DFT results

Compound, Symmetry, Method, "Electrons per atom (filled shells, Cr 3d)", "Band centre from the valence band top (filled shells, Cr 3d) [eV]", "Electrons per atom (filled shells, O 2p)", "Band centre from the valence band top (filled shells, O 2p) [eV]"
GdAg₂CrO₄, "P3̄m1, No. 164", r2SCAN+U, 4.0, -2.31, 5.0, -3.18